Relaxed structures from a DFT study of an O vacancy near the interface of Al2O3 on As-terminated In0.5Ga0.5As(001)

They can include metastable forms and reference structures, such as a clean host or a free molecule. Learned potentials proposed many of the starting structures, and made any amorphous part.

A reaction's end (Al58As56Ga24H6In24O80, charge +2), relaxed in r2SCAN:
248
Lattice="11.849 0 0 0 11.7451 0 -0.5169 -0.4714 31.2563" pbc="T T T"
As 0.856 0.635 0.199
As 4.181 4.693 0.211
As 7.912 2.075 0.274
As 0.631 6.452 0.304
As 8.027 7.782 0.278
As 10.64 4.708 0.489
H 5.306 5.678 0.482
As 3.349 9.207 0.54
As 9.576 9.691 0.663
In -0.02 2.616 1.645
In 5.647 8.697 1.62
Ga 2.561 11.324 1.594
In 5.634 2.895 1.735
Ga 8.483 -0.025 1.781
Ga 2.571 5.68 1.816
Ga 8.883 5.91 1.82
In 11.672 8.482 1.834
As 4.025 1.209 2.989
As 10.041 1.333 3.147
As 7.337 4.364 3.116
As 4.1 7.126 3.196
As 7.187 10.138 3.206
As 1.395 4.103 3.276
As 1.319 10.031 3.302
As 10.083 7.203 3.467
Ga 8.653 2.8 4.605
Ga 2.8 2.668 4.662
In 5.666 5.675 4.702
Ga 2.753 8.584 4.7
Ga 8.605 8.686 4.747
In 11.55 11.549 4.69
In 5.595 11.627 4.657
In 11.67 5.594 4.78
As 1.378 1.25 6.125
As 7.276 1.322 6.08
As 4.123 4.144 6.156
As 9.986 4.189 6.176
As 1.399 7.132 6.178
As 7.24 7.187 6.161
As 4.078 10.104 6.151
As 9.985 10.112 6.197
In 11.641 2.732 7.614
Ga 2.752 5.649 7.605
Ga 8.632 5.717 7.611
In 11.621 8.612 7.633
Ga 2.723 11.548 7.633
Ga 8.626 11.609 7.599
In 5.726 2.732 7.658
In 5.678 8.665 7.658
As 4.106 1.264 9.108
As 10.017 1.286 9.068
As 1.373 4.227 9.082
As 7.29 4.257 9.102
As 4.089 7.132 9.069
As 9.999 7.163 9.099
As 1.369 10.088 9.103
As 7.293 10.148 9.095
Ga 2.751 2.77 10.54
Ga 8.688 2.787 10.52
Ga 2.732 8.581 10.545
In 5.668 5.706 10.582
In 11.595 5.675 10.557
Ga 8.657 8.679 10.564
In 5.719 11.581 10.619
In 11.621 11.579 10.551
As 1.359 1.345 11.995
As 7.33 1.385 12.028
As 1.334 7.142 12.023
As 7.268 7.202 12.013
As 4.141 10.015 12.002
As 10.05 10.134 12.049
As 4.094 4.215 12.069
As 10.047 4.172 12.053
Ga 2.763 -0.186 13.315
Ga 8.636 5.693 13.391
Ga 8.74 -0.037 13.468
Ga 2.654 5.65 13.497
In -0.205 8.646 13.524
In -0.173 2.769 13.599
In 5.763 2.823 13.57
In 5.717 8.614 13.606
As 4.102 1.225 14.811
As 9.947 7.119 14.869
As 1.407 10.242 14.86
As 7.393 10.257 14.877
As 3.977 7.096 14.973
As 10.124 1.312 15.135
As 7.306 4.408 15.058
As 1.387 4.213 15.158
Ga 8.769 8.772 16.291
Ga 2.829 8.852 16.316
In 5.628 -0.209 16.357
Ga 8.709 2.911 16.421
Ga 2.755 2.477 16.453
In 11.526 5.771 16.453
In 5.52 5.701 16.589
In -0.116 -0.239 16.652
As 0.716 7.964 17.522
As 6.559 7.988 17.482
H 8.434 0.321 17.721
As 7.336 1.368 17.743
As 4.571 3.457 17.785
As 2.084 0.568 17.884
As 10.599 9.448 17.93
As 4.666 9.629 17.901
As 10.048 4.486 18.243
H 1.006 7.621 18.978
Al 3.043 4.021 19.428
O 9.638 -0.188 19.725
O 6.952 5.925 19.748
O 1.472 4.759 19.827
Al 6.983 7.896 19.837
Al -0.103 3.821 19.896
Al 8.702 5.751 19.91
Al 7.519 1.803 20.146
O 0.076 2.015 20.121
O 6.971 9.669 20.147
Al 1.661 1.099 20.205
O 4.512 0.447 20.345
O 8.81 7.54 20.339
Al 10.438 1.091 20.49
O 9.192 2.375 20.533
O 3.919 5.242 20.497
Al 8.344 10.739 20.483
Al 5.628 10.888 20.515
Al 4.578 2.083 20.703
O 6.19 2.886 20.691
O 2.788 2.601 20.751
Al 5.583 5.766 20.814
O 7.132 0.232 20.899
Al 2.292 5.906 21.07
O 5.569 7.538 21.064
O 2.73 7.678 21.197
O 1.329 -0.025 21.52
O 11.205 4.062 21.581
O 8.769 5.038 21.559
Al 9.816 8.338 21.591
O -0.309 9.049 21.611
O 0.579 6.437 21.843
Al 1.118 8.058 21.885
Al 4.27 8.376 21.895
O 9.114 9.946 21.875
Al 9.393 3.429 21.968
O 4.766 10.101 21.978
O 10.611 0.677 22.257
O 6.291 5.191 22.381
O 4.522 2.722 22.503
Al 6.263 3.392 22.455
Al 0.574 10.498 22.451
O 2.3 4.945 22.565
O 7.868 2.635 22.666
Al 2.829 3.288 22.679
Al 0.451 4.87 22.763
Al 7.961 5.97 22.873
O 9.305 7.26 22.943
O 1.728 9.214 23.104
Al -0.338 1.901 23.211
O 1.152 2.909 23.236
Al 9.717 10.9 23.236
Al 4.876 11.089 23.526
O 10.179 3.007 23.562
O 4.093 7.784 23.63
O 5.977 0.815 23.764
O 11.364 10.681 23.901
O 8.516 0.122 24.048
O 3.583 0.6 24.096
Al 7.551 1.602 24.075
O 7.107 7.129 24.175
O 6.19 3.219 24.333
O 8.369 4.934 24.343
H -0.362 7.534 24.3
Al 4.72 1.999 24.424
O -0.281 5.15 24.437
O 6.147 10.072 24.36
H -0.166 8.234 24.454
Al 2.74 8.734 24.484
O 9.032 9.524 24.504
O 3.252 3.304 24.614
Al 8.817 7.801 24.58
Al 5.419 7.234 24.701
O 0.291 1.335 24.756
Al 9.978 4.256 24.804
O 3.797 10.075 24.808
Al 7.717 10.548 24.955
Al 6.753 4.701 25.118
Al 1.634 2.44 25.199
O 5.152 5.542 25.214
Al -0.088 -0.205 25.405
Al 3.062 -0.209 25.668
Al 3.678 4.658 25.77
O 2.386 5.827 25.783
O 7.964 1.731 25.894
Al 0.692 5.298 25.939
O 1.404 10.787 25.924
O 9.512 7.133 25.985
O 1.971 8.343 25.992
Al 5.361 9.897 25.991
O 5.016 1.955 26.245
O 5.257 8.124 26.24
O 2.509 1.357 26.3
O 10.058 3.457 26.288
O 0.992 3.606 26.411
O 10.505 0.318 26.575
O 7.124 10.255 26.592
Al 9.567 1.902 26.798
Al 6.6 2.386 26.799
O 6.862 4.159 26.767
O 4.418 11.118 26.888
O 0.431 6.428 27.295
Al 2.202 7.068 27.253
O 11.072 9.348 27.271
Al 1.075 9.583 27.255
O 3.629 3.855 27.364
Al 10.034 7.891 27.441
Al 3.586 2.059 27.524
Al 5.197 7.592 27.98
Al 10.697 10.984 28.026
O 3.792 6.497 28.086
Al 1.03 3.465 28.245
O 8.489 8.476 28.311
Al 7.72 10.059 28.251
Al 6.768 4.858 28.38
O 6.609 6.613 28.374
O 1.937 8.52 28.413
O 0.565 11.088 28.383
O 6.919 2.062 28.465
O 9.402 2.039 28.598
O 1.911 2.013 28.677
O 11.286 4.099 28.748
O 4.771 9.124 28.739
O 9.067 11.172 28.669
Al 4.796 11.263 28.657
O 10.224 6.788 28.836
O 4.506 1.36 28.893
Al 3.599 4.85 28.93
O 1.781 4.954 28.873
O 8.376 4.908 29.048
Al -0.039 5.833 29.015
O 6.576 11.174 29.023
O 5.409 4.125 29.205
Al 8.384 6.83 29.234
Al 7.998 0.837 29.269
Al 9.663 3.684 29.345
O 3.087 11.032 29.27
Al 1.634 0.376 29.423
Al 3.135 9.256 29.533
Al 5.678 2.398 29.746
H 9.459 9.447 30.483

A reaction's end (Al58As56Ga24H6In24O80, charge +2), relaxed in r2SCAN:
248
Lattice="11.849 0 0 0 11.7451 0 -0.5169 -0.4714 31.2563" pbc="T T T"
As 7.941 2.115 0.189
As 4.099 4.746 0.174
As 8.287 7.786 0.203
As 0.894 0.7 0.273
As 10.607 4.86 0.391
H 5.185 5.796 0.351
As 0.583 6.56 0.419
As 9.689 9.808 0.594
As 3.716 9.513 0.896
In 6.192 8.902 1.39
In -0.021 2.821 1.551
In 5.701 2.998 1.583
Ga 8.568 0.122 1.71
Ga 2.503 5.779 1.75
Ga 2.564 11.633 1.819
Ga 9.05 5.995 1.886
In 11.691 8.673 1.879
As 3.887 7.655 2.668
As 4.142 1.419 3.036
As 7.363 4.499 3.015
As 10.069 1.534 3.092
As 7.354 10.315 3.234
As 1.427 4.226 3.269
As 1.28 10.251 3.363
As 10.156 7.365 3.524
Ga 8.672 2.95 4.588
In 5.675 0.007 4.652
In 11.53 0.079 4.715
Ga 2.865 2.856 4.653
In 5.897 5.822 4.706
Ga 2.739 8.8 4.662
In 11.735 5.725 4.789
Ga 8.733 8.883 4.779
As 1.451 1.434 6.115
As 7.325 1.472 6.07
As 4.173 4.412 6.072
As 1.473 7.286 6.144
As 4.129 10.242 6.117
As 10.022 4.326 6.154
As 7.323 7.408 6.168
As 10.068 10.309 6.234
Ga 2.775 -0.047 7.614
Ga 8.671 0.027 7.626
In 5.774 2.931 7.608
In 11.685 2.884 7.617
Ga 2.809 5.84 7.615
Ga 8.693 5.85 7.616
In 11.704 8.771 7.628
In 5.705 8.828 7.676
As 4.161 1.437 9.051
As 10.077 1.429 9.072
As 1.431 4.381 9.052
As 7.341 4.399 9.092
As 4.153 7.274 9.081
As 10.063 7.313 9.068
As 1.439 10.239 9.096
As 7.341 10.293 9.09
Ga 2.793 2.905 10.525
Ga 8.736 2.913 10.526
In 11.639 5.805 10.548
In 5.761 -0.006 10.599
In 11.668 -0.044 10.563
In 5.717 5.827 10.603
Ga 2.784 8.719 10.552
Ga 8.706 8.805 10.562
As 1.408 1.474 11.979
As 7.386 1.499 12.019
As 10.096 4.297 12.036
As 1.384 7.26 11.999
As 7.332 7.314 12.006
As 4.204 10.148 11.973
As 10.097 10.242 12.043
As 4.142 4.318 12.058
Ga 2.808 -0.078 13.294
Ga 8.679 5.788 13.41
Ga 8.775 0.055 13.484
Ga 2.689 5.752 13.485
In -0.174 8.725 13.522
In -0.147 2.875 13.601
In 5.811 2.919 13.575
In 5.767 8.725 13.594
As 4.157 1.305 14.782
As 1.46 10.316 14.807
As 4.029 7.194 14.929
As 9.995 7.2 14.88
As 7.434 10.334 14.887
As 10.152 1.409 15.13
As 1.417 4.319 15.137
As 7.344 4.493 15.058
Ga 8.803 8.84 16.317
Ga 2.869 8.926 16.291
In 5.639 -0.151 16.366
Ga 2.808 2.577 16.41
Ga 8.728 2.992 16.465
In 11.559 5.845 16.494
In -0.061 -0.172 16.598
In 5.526 5.779 16.577
As 0.777 8.042 17.506
As 6.619 8.007 17.53
H 8.449 0.364 17.71
As 7.341 1.407 17.739
As 4.597 3.555 17.737
As 2.163 0.61 17.771
As 10.661 9.534 17.915
As 4.715 9.65 17.884
As 10.038 4.534 18.237
H 1.103 7.765 18.96
Al 3.037 3.918 19.444
O 1.442 4.646 19.748
O 9.608 -0.25 19.797
O 6.925 5.865 19.82
O 0.016 1.947 19.899
Al -0.124 3.742 19.853
Al 6.947 7.8 19.929
Al 8.687 5.701 19.976
Al 1.575 1.007 20.079
Al 7.447 1.737 20.166
O 6.942 9.563 20.234
O 4.471 0.298 20.364
Al 10.383 1.125 20.409
O 8.794 7.476 20.446
O 9.101 2.374 20.48
Al 8.313 10.637 20.51
O 3.845 5.131 20.564
Al 5.596 10.765 20.601
O 2.754 2.462 20.662
O 6.079 2.752 20.733
Al 4.489 1.907 20.815
O 7.105 0.144 20.903
Al 5.509 5.678 20.855
Al 2.159 5.809 21.057
O 5.488 7.445 21.111
O 1.081 -0.192 21.256
O 2.645 7.484 21.48
O 11.201 3.777 21.598
O 8.797 4.921 21.589
O 0.411 6.322 21.609
Al 9.788 8.236 21.774
O -0.328 8.784 21.925
O 9.131 9.907 21.931
Al 9.358 3.285 22.049
Al 4.186 8.245 22.03
O 4.735 9.975 22.032
O 10.451 0.933 22.232
Al 0.63 10.311 22.348
O 6.26 5.055 22.387
O 4.42 2.591 22.538
Al 6.196 3.253 22.5
O 2.025 4.712 22.507
Al 1.075 7.736 22.52
Al 0.219 4.923 22.642
O 7.825 2.469 22.665
Al 2.728 3.148 22.768
Al 7.914 5.781 22.888
Al 9.788 11.16 22.973
O 9.099 7.157 23.054
O 1.856 9.326 23.141
O 1.265 2.359 23.322
Al 11.411 1.957 23.353
Al 4.832 10.937 23.586
O 10.137 3.11 23.729
O 11.344 10.794 23.715
O 5.92 0.706 23.757
O 4.1 7.689 23.759
O 8.507 -0.111 24.038
Al 7.518 1.388 24.027
O 3.559 0.457 24.144
O 6.108 3.142 24.347
O 8.311 4.771 24.332
O -0.336 5.221 24.31
Al 4.647 1.898 24.449
O 6.143 9.947 24.393
O 6.972 6.767 24.455
O 3.204 3.204 24.639
Al 2.65 8.583 24.582
H -0.314 8.277 24.651
Al 8.67 7.449 24.784
H 10.92 8.673 24.839
Al 5.283 7.091 24.906
O 3.79 9.942 24.876
O -0.09 1.378 25.007
Al 9.974 4.473 24.997
O 8.922 9.112 24.988
Al 7.742 10.316 25.012
Al 6.653 4.704 25.079
Al 0.882 6.348 25.1
Al 1.519 2.303 25.23
Al -0.167 -0.326 25.34
O 4.998 5.393 25.336
Al 2.995 -0.363 25.687
O 7.954 1.634 25.776
Al 3.503 4.525 25.817
O 2.425 5.856 25.875
O 1.302 10.66 25.904
O 9.591 6.521 25.953
Al 5.319 9.836 26.026
O 2.435 1.204 26.313
O 4.944 1.881 26.277
O 0.985 3.53 26.304
O 2.203 8.359 26.299
O 5.282 8.075 26.389
O 10.335 -0.018 26.485
O 9.873 3.458 26.464
Al 9.593 1.655 26.552
O 7.021 10.334 26.639
Al 6.579 2.321 26.672
O 6.828 4.086 26.724
O 0.304 6.701 26.801
O 4.303 10.977 26.99
Al 10.572 7.424 27.155
O 11.109 9.144 27.29
Al 1.092 9.46 27.332
Al 2.101 6.856 27.445
Al 3.499 1.938 27.54
O 3.47 3.761 27.466
Al 1.081 3.54 28.013
Al 10.618 10.741 27.967
Al 5.177 7.542 28.098
O 3.809 6.437 28.229
O 6.889 1.932 28.344
O 9.385 1.879 28.344
Al 9.682 3.663 28.278
Al 6.742 4.776 28.336
O 8.366 8.39 28.27
Al 7.665 9.967 28.25
O 0.477 11.01 28.406
O 6.566 6.511 28.469
O 1.849 2.02 28.675
O 11.338 4.013 28.742
O 1.641 5.245 28.664
O 1.764 8.347 28.671
Al 4.722 11.114 28.739
O 9.038 11.05 28.708
O 8.445 4.852 28.773
O 10.325 6.678 28.765
O 4.428 1.234 28.927
Al 3.613 4.807 28.949
O 4.666 9.016 28.946
Al 8.433 6.794 29.011
Al 8.024 0.771 29.141
O 6.52 11.068 29.095
O 5.412 4.004 29.199
Al -0.106 5.674 29.292
Al 1.547 0.355 29.396
O 2.982 10.904 29.429
Al 5.685 2.26 29.621
Al 3.015 9.115 29.655
H 9.628 9.495 30.427

A reaction's end (Al58As56Ga24H6In24O80, charge +2), relaxed in HSE06:
248
Lattice="11.849 0 0 0 11.7451 0 -0.5169 -0.4714 31.2563" pbc="T T T"
As 0.872 0.699 0.199
As 7.978 2.101 0.21
As 4.227 4.743 0.247
As 8.027 7.833 0.335
H 5.344 5.76 0.421
As 3.37 9.292 0.535
As 0.789 6.67 0.558
As 10.728 4.978 0.68
As 9.58 9.735 0.667
In 0.034 2.719 1.607
In 5.684 8.813 1.601
Ga 2.625 11.442 1.574
Ga 8.508 0.061 1.746
In 5.708 2.972 1.715
Ga 2.712 5.766 1.936
Ga 8.897 6.056 1.948
In 11.665 8.676 1.97
As 4.095 1.306 2.988
As 10.088 1.432 3.112
As 7.38 4.434 3.137
As 4.201 7.257 3.237
As 7.224 10.24 3.201
As 1.438 4.178 3.287
As 1.402 10.188 3.335
As 10.111 7.349 3.568
Ga 8.712 2.877 4.615
In 11.599 -0.059 4.697
In 5.646 -0.025 4.664
Ga 2.855 2.75 4.675
In 5.735 5.767 4.73
Ga 2.804 8.695 4.728
In 11.721 5.686 4.792
Ga 8.622 8.828 4.803
As 1.427 1.352 6.146
As 7.321 1.413 6.088
As 4.174 4.241 6.159
As 10.042 4.276 6.182
As 1.443 7.228 6.184
As 7.285 7.283 6.192
As 4.14 10.204 6.171
As 10.044 10.243 6.212
Ga 8.673 -0.031 7.623
In 11.689 2.828 7.631
Ga 2.798 5.741 7.615
Ga 8.685 5.805 7.627
In 11.663 8.71 7.635
Ga 2.769 -0.105 7.65
In 5.77 2.825 7.663
In 5.719 8.752 7.683
As 4.159 1.355 9.115
As 10.073 1.38 9.084
As 1.417 4.317 9.09
As 7.332 4.341 9.107
As 4.136 7.216 9.081
As 10.055 7.253 9.103
As 1.409 10.175 9.11
As 7.341 10.233 9.104
Ga 8.73 2.869 10.531
In 5.763 -0.085 10.621
In 11.66 -0.089 10.564
Ga 2.793 2.853 10.55
In 5.71 5.783 10.591
In 11.637 5.757 10.563
Ga 2.772 8.664 10.552
Ga 8.703 8.758 10.575
As 1.394 1.423 11.999
As 7.374 1.452 12.028
As 1.371 7.221 12.02
As 7.308 7.274 12.017
As 4.192 10.091 11.998
As 4.141 4.292 12.076
As 10.089 4.256 12.056
As 10.095 10.205 12.061
Ga 2.804 -0.116 13.308
Ga 8.668 5.76 13.405
Ga 8.771 0.024 13.482
Ga 2.688 5.73 13.494
In -0.17 8.703 13.53
In -0.152 2.836 13.598
In 5.808 2.885 13.562
In 5.759 8.685 13.604
As 4.154 1.29 14.793
As 1.453 10.293 14.843
As 9.987 7.181 14.88
As 7.42 10.312 14.894
As 4.023 7.172 14.963
As 10.151 1.379 15.138
As 1.397 4.299 15.137
As 7.331 4.464 15.06
Ga 8.812 8.833 16.305
Ga 2.859 8.902 16.318
In 5.643 -0.156 16.362
Ga 2.791 2.585 16.39
Ga 8.724 2.966 16.442
In 11.547 5.832 16.477
In -0.073 -0.184 16.609
In 5.533 5.754 16.574
As 0.751 8.023 17.508
As 6.602 8.011 17.489
H 8.455 0.36 17.73
As 7.347 1.399 17.74
As 2.144 0.642 17.773
As 4.6 3.52 17.752
As 10.659 9.517 17.923
As 4.733 9.652 17.898
As 10.031 4.523 18.236
H 1.066 7.712 18.958
Al 3.022 3.939 19.413
O 9.614 -0.241 19.77
O 1.433 4.665 19.762
O 6.921 5.867 19.772
Al -0.156 3.773 19.875
Al 8.669 5.699 19.937
Al 6.959 7.834 19.859
O -0.009 1.989 19.986
Al 1.568 1.086 20.054
Al 7.463 1.751 20.154
O 6.966 9.595 20.195
O 4.478 0.357 20.339
O 8.787 7.47 20.394
Al 10.409 1.058 20.502
O 9.136 2.335 20.526
Al 8.324 10.675 20.515
Al 5.599 10.803 20.496
O 3.852 5.133 20.563
O 2.738 2.52 20.713
O 6.094 2.798 20.712
Al 4.5 1.968 20.759
Al 5.521 5.704 20.812
O 7.097 0.168 20.881
Al 2.18 5.809 21.029
O 5.506 7.472 21.026
O 1.11 -0.081 21.251
O 2.682 7.524 21.282
O 11.179 3.889 21.628
O 8.761 4.968 21.586
O 0.427 6.39 21.605
Al 9.834 8.246 21.635
O -0.31 8.902 21.779
Al 4.211 8.3 21.878
O 9.133 9.868 21.885
Al 9.336 3.337 21.992
O 4.74 10.018 21.955
Al 1.138 7.909 22.172
O 10.512 0.732 22.296
Al 0.595 10.441 22.299
O 6.26 5.13 22.38
O 4.416 2.637 22.525
Al 6.183 3.332 22.452
O 2.018 4.769 22.517
O 7.798 2.564 22.644
Al 2.706 3.174 22.677
Al 0.236 5.009 22.665
Al 7.931 5.912 22.878
O 1.912 9.43 22.89
O 9.329 7.152 22.983
Al 9.74 10.839 23.218
Al 11.411 1.869 23.32
O 1.245 2.424 23.343
Al 4.809 10.968 23.509
O 4.124 7.733 23.613
O 5.902 0.721 23.707
O 10.09 3.006 23.652
H 1.508 7.253 23.72
O 11.428 10.714 23.811
O 8.449 -0.018 23.979
Al 7.479 1.454 23.967
O 3.552 0.465 24.107
O 7.116 7.079 24.189
O 6.1 3.151 24.302
Al 2.625 8.608 24.3
O 6.073 9.95 24.34
Al 4.646 1.915 24.396
O 8.297 4.87 24.36
O -0.329 5.1 24.409
O 9.037 9.414 24.545
O 3.187 3.311 24.638
Al 8.842 7.688 24.617
Al 5.423 7.223 24.708
Al 9.901 4.278 24.86
O 3.697 9.91 24.882
Al 7.667 10.413 24.905
O -0.068 1.432 25.037
Al 6.666 4.629 25.076
Al 1.548 2.383 25.213
O 5.12 5.52 25.2
Al -0.108 -0.278 25.372
Al 3.026 -0.296 25.671
O 7.939 1.66 25.739
H 0.994 7.699 25.702
Al 3.669 4.631 25.789
Al 0.73 5.306 25.845
O 1.595 8.44 25.772
O 9.608 6.9 25.942
O 2.415 5.853 25.996
Al 5.291 9.831 25.986
O 1.359 10.812 26.018
O 4.987 1.865 26.205
O 2.474 1.318 26.265
O 5.306 8.06 26.281
O 10.332 -0.074 26.44
O 9.907 3.399 26.389
O 0.943 3.637 26.4
Al 9.573 1.572 26.495
O 7.037 10.33 26.539
Al 6.586 2.299 26.699
O 6.819 4.074 26.714
O 4.375 11.082 26.867
O 0.268 6.504 27.06
Al 10.547 7.396 27.309
O 11.089 9.105 27.341
Al 1.03 9.536 27.294
O 3.699 3.805 27.369
Al 3.569 2.02 27.478
Al 2.116 6.618 27.771
Al 5.262 7.552 28.02
Al 10.571 10.734 27.984
Al 9.683 3.542 28.203
Al 1.061 3.587 28.245
Al 7.566 10.1 28.213
O 9.453 1.795 28.268
O 3.914 6.434 28.273
O 1.988 8.39 28.316
O 8.124 8.525 28.332
O 6.951 2 28.363
Al 6.848 4.71 28.366
O 6.622 6.455 28.429
O 0.42 10.998 28.403
O 1.843 2.05 28.633
Al 4.733 11.247 28.621
O 1.928 5.059 28.725
O 4.774 9.107 28.727
O 9.001 11.071 28.686
O 11.265 4.093 28.773
O 8.5 4.614 28.845
O 4.464 1.333 28.871
O 10.008 6.756 28.896
Al 3.767 4.752 28.973
O 6.491 11.229 29.012
O 2.982 10.989 29.148
Al 8.043 0.807 29.188
O 5.491 4.013 29.237
Al 8.197 7.056 29.199
Al 1.536 0.37 29.347
Al 3.133 9.22 29.484
Al 5.739 2.273 29.683
Al 10.845 5.497 29.856
H 9.475 9.431 30.483

A reaction's end (Al58As56Ga24H6In24O80, charge +2), relaxed in HSE06:
248
Lattice="11.849 0 0 0 11.7451 0 -0.5169 -0.4714 31.2563" pbc="T T T"
As 7.941 2.126 0.187
As 4.115 4.754 0.168
As 8.281 7.789 0.215
As 0.888 0.712 0.266
As 10.603 4.851 0.376
H 5.192 5.811 0.354
As 0.563 6.553 0.402
As 9.675 9.8 0.6
As 3.721 9.534 0.883
In 6.182 8.89 1.406
In -0.021 2.825 1.546
In 5.696 2.997 1.574
Ga 8.563 0.12 1.707
Ga 2.495 5.784 1.725
Ga 2.567 11.646 1.803
Ga 9.053 5.99 1.88
In 11.69 8.669 1.859
As 3.868 7.686 2.617
As 4.152 1.418 3.034
As 7.369 4.48 3.008
As 10.077 1.527 3.084
As 7.348 10.313 3.233
As 1.426 4.233 3.258
As 1.279 10.249 3.338
As 10.168 7.362 3.513
Ga 2.864 2.853 4.643
Ga 8.684 2.937 4.585
Ga 2.738 8.804 4.645
In 5.679 0.007 4.653
In 11.537 0.069 4.701
In 5.961 5.75 4.771
In 11.74 5.726 4.784
Ga 8.74 8.88 4.769
As 1.447 1.429 6.108
As 7.326 1.468 6.072
As 4.174 4.395 6.083
As 1.477 7.286 6.136
As 4.134 10.238 6.109
As 10.033 4.326 6.151
As 7.338 7.409 6.179
As 10.079 10.305 6.227
Ga 2.777 -0.05 7.611
Ga 8.677 0.022 7.625
In 5.776 2.918 7.617
In 11.689 2.88 7.612
Ga 2.812 5.843 7.618
Ga 8.709 5.848 7.626
In 11.712 8.768 7.623
In 5.705 8.825 7.672
As 4.167 1.428 9.058
As 10.087 1.427 9.071
As 1.431 4.377 9.051
As 7.342 4.395 9.091
As 4.162 7.274 9.084
As 10.081 7.313 9.074
As 1.439 10.236 9.096
As 7.342 10.286 9.087
Ga 2.798 2.904 10.529
Ga 8.74 2.909 10.528
In 5.768 -0.013 10.599
In 11.672 -0.045 10.563
In 5.724 5.824 10.602
In 11.649 5.803 10.552
Ga 2.788 8.72 10.557
Ga 8.712 8.802 10.565
As 1.407 1.472 11.982
As 7.385 1.493 12.022
As 10.105 4.297 12.037
As 1.388 7.258 12.005
As 7.331 7.312 12.008
As 4.215 10.147 11.977
As 10.105 10.241 12.046
As 4.152 4.319 12.061
Ga 2.816 -0.076 13.297
Ga 8.681 5.786 13.412
Ga 8.779 0.053 13.49
Ga 2.698 5.753 13.494
In -0.168 8.725 13.524
In -0.144 2.874 13.601
In 5.814 2.915 13.575
In 5.771 8.722 13.596
As 4.163 1.309 14.791
As 1.466 10.313 14.809
As 4.04 7.198 14.939
As 10.002 7.2 14.881
As 7.429 10.331 14.893
As 10.16 1.411 15.134
As 1.413 4.321 15.139
As 7.341 4.489 15.061
Ga 8.807 8.841 16.314
Ga 2.873 8.93 16.302
In 5.642 -0.147 16.37
Ga 2.805 2.585 16.415
Ga 8.734 2.996 16.47
In 11.561 5.85 16.495
In -0.048 -0.168 16.588
In 5.529 5.778 16.581
As 6.614 8.01 17.532
As 0.766 8.052 17.497
H 8.457 0.365 17.71
As 7.347 1.405 17.739
As 4.608 3.55 17.743
As 2.176 0.601 17.771
As 10.669 9.546 17.899
As 4.731 9.652 17.886
As 10.049 4.532 18.24
H 1.089 7.772 18.95
Al 3.044 3.914 19.455
O 9.601 -0.252 19.8
O 1.449 4.638 19.759
O 6.929 5.873 19.831
O 0.016 1.937 19.902
Al -0.115 3.731 19.863
Al 6.944 7.801 19.935
Al 8.691 5.707 19.976
Al 1.572 0.991 20.082
Al 7.449 1.73 20.167
O 6.941 9.562 20.244
O 4.469 0.292 20.373
Al 10.382 1.117 20.412
O 8.796 7.478 20.45
O 9.103 2.367 20.481
Al 8.309 10.638 20.515
O 3.85 5.13 20.571
Al 5.593 10.76 20.605
O 2.761 2.458 20.676
O 6.083 2.742 20.738
Al 4.496 1.899 20.82
O 7.099 0.139 20.9
Al 5.511 5.681 20.861
Al 2.163 5.804 21.067
O 5.483 7.444 21.119
O 1.066 -0.207 21.254
O 2.643 7.48 21.489
O 11.212 3.761 21.608
O 8.813 4.911 21.58
O 0.418 6.31 21.617
Al 9.771 8.238 21.787
O -0.343 8.768 21.939
O 9.13 9.914 21.936
Al 9.364 3.273 22.048
Al 4.181 8.245 22.037
O 4.732 9.974 22.038
O 10.449 0.93 22.234
Al 0.614 10.299 22.348
O 6.272 5.049 22.385
O 4.429 2.591 22.54
Al 6.201 3.246 22.504
O 2.034 4.711 22.514
Al 1.069 7.725 22.528
Al 0.231 4.911 22.65
O 7.828 2.464 22.668
Al 2.736 3.144 22.751
Al 7.926 5.756 22.875
Al 9.783 11.164 22.982
O 9.056 7.159 23.053
O 1.842 9.319 23.14
Al 11.423 1.957 23.339
O 1.272 2.367 23.308
Al 4.827 10.943 23.59
O 10.141 3.097 23.725
O 11.337 10.794 23.719
O 5.918 0.712 23.762
O 4.091 7.694 23.767
O 8.499 -0.113 24.046
Al 7.514 1.39 24.033
O 3.564 0.46 24.148
O 8.323 4.772 24.327
O -0.339 5.213 24.312
O 6.117 3.15 24.35
O 6.129 9.954 24.398
Al 4.648 1.905 24.451
O 6.947 6.726 24.502
O 3.204 3.201 24.63
Al 2.641 8.593 24.582
H -0.333 8.301 24.666
Al 8.645 7.431 24.79
H 10.886 8.673 24.847
Al 5.253 7.079 24.922
O 3.78 9.948 24.877
O -0.061 1.377 24.985
Al 9.978 4.449 24.984
O 8.892 9.096 24.974
Al 7.728 10.31 25.009
Al 6.646 4.735 25.067
Al 0.871 6.35 25.107
Al 1.534 2.304 25.214
Al -0.16 -0.314 25.338
O 4.969 5.382 25.332
Al 2.997 -0.355 25.689
O 7.945 1.639 25.779
Al 3.473 4.521 25.816
O 2.417 5.869 25.88
O 1.303 10.671 25.908
O 9.584 6.54 25.961
Al 5.31 9.835 26.026
O 2.439 1.21 26.309
O 4.939 1.902 26.276
O 1.014 3.537 26.288
O 2.182 8.365 26.289
O 5.263 8.076 26.393
O 10.348 0.01 26.485
O 9.874 3.453 26.461
Al 9.572 1.662 26.566
O 7.013 10.321 26.637
Al 6.571 2.352 26.657
O 6.827 4.113 26.712
O 0.299 6.707 26.812
O 4.306 10.985 26.983
Al 10.567 7.438 27.153
O 11.101 9.159 27.287
Al 1.083 9.469 27.328
Al 2.1 6.871 27.442
Al 3.495 1.948 27.536
O 3.458 3.769 27.47
Al 1.093 3.552 27.999
Al 10.617 10.758 27.962
Al 5.172 7.552 28.103
O 3.802 6.451 28.237
Al 7.661 9.979 28.248
O 9.373 1.895 28.349
O 6.883 1.955 28.331
Al 9.68 3.676 28.276
Al 6.74 4.791 28.327
O 8.355 8.407 28.296
O 0.472 11.015 28.406
O 6.561 6.523 28.472
O 1.846 2.026 28.666
O 11.342 4.025 28.716
O 1.642 5.252 28.662
O 1.769 8.365 28.662
Al 4.723 11.132 28.728
O 9.033 11.068 28.691
O 8.442 4.866 28.765
O 10.318 6.692 28.762
O 4.427 1.247 28.921
Al 3.608 4.819 28.945
O 4.669 9.031 28.944
Al 8.429 6.805 29.013
Al 8.006 0.783 29.13
O 6.522 11.093 29.083
O 5.412 4.02 29.189
Al -0.108 5.685 29.267
Al 1.546 0.365 29.388
O 2.985 10.92 29.419
Al 5.683 2.277 29.606
Al 3.017 9.135 29.644
H 9.589 9.504 30.428
